Simulation summary

triclinic C5H10Cl4N3O2P3 [P-1, triclinic]
functional: r²SCAN+rVV10 shifted to the HSE06 gap
photon energy at which the direct absorption coefficient reaches 1 μm⁻¹: 6.26 eV
theoretical absorption onset relative to the band gap: 0.49 eV
photon energy at which the direct absorption coefficient reaches 10 μm⁻¹: 7.34 eV
direct-transition absorption coefficient α(589 nm): 0.00 per μm
ideal solar cell efficiency for a 0.5 μm thick absorber with direct absorption only: 0.0 %